{"compound": "initially bare anatase TiO2(101), after adsorbing 1.7 HCl per nm²", "system": "1.16 nm² cell", "method": "r2SCAN+rVV10", "remark": "from a provisional projection", "mean ICOHP for Cl-Ti pairs where the added Cl binds to 1 Ti [eV]": -4.13, "ICOBI-derived mean bond order of Cl–Ti bonds formed by added Cl having 1 Ti in the first coordination shell": 0.85}